First-principles data

At the r2SCAN level, an O atom (bonded to 3 Ga; 2.78 Å from the defect) at interstitial H (charge -1; as a hydroxyl; nearest metals Ga at 2.4 Å, Ga at 2.4 Å, Zn at 2.6 Å, Zn at 3.1 Å and Zn at 3.1 Å) in amorphous InGaZnO4 (remark: not checked against measurements; a learned potential made the glass; metals trap two of the electrons, and in HSE06 such forms are almost never as stable as charge +1; includes a lasting rearrangement of the glass; without the cell's charged background, about 0.2 eV higher per unit of positive charge; with the core hole its sign may differ) shows an O 1s XPS binding energy shift (initial-state approximation) referenced to the mean of all O sites in the defect-free film of 0.52 eV and an O 1s binding energy shift without final-state effects, relative to the same atom in the absence of the defect of 0.06 eV.
At the HSE06-D3(BJ)//r²SCAN+rVV10 level, the reaction [C2H3O2]* + Ru(chd)(CO)3 → [C2H3O2]Ru(chd)(CO)2* + CO (Ru(chd)(CO)3 = tricarbonyl(1,3-cyclohexadiene)ruthenium) at a full inhibitor layer of acetic acid (bound by AcOH + OH* → C2H3O2* + H2O; 3.4 per nm²) on amorphous SiO2 with 4.1 OH per nm² (1.45 nm² cell) (remark: not checked against measurements; from a constrained structure, not a true saddle; one patch of a glass that a learned potential made; the slab has a lower form) shows a transition-state energy relative to the separated reactants of 1.08 eV and an E_TS − E_IS, with the adsorbed state as initial state (IS) of 1.83 eV.